When Cu$_5$ZrSc$_4$ (space group P4/mmm) is calculated with MACE-MPA-0 (machine-learned potential), the elastic stiffness constant C$_{44}$ is 47.05 GPa, the ν$_H$ is 0.291, the speed of sound (longitudinal, polycrystalline) is 4.972 km s⁻¹, the transverse elastic wave velocity in the polycrystal is 2.701 km s⁻¹ and the Debye temperature Θ$_D$ from the average sound velocity is 346.5 K.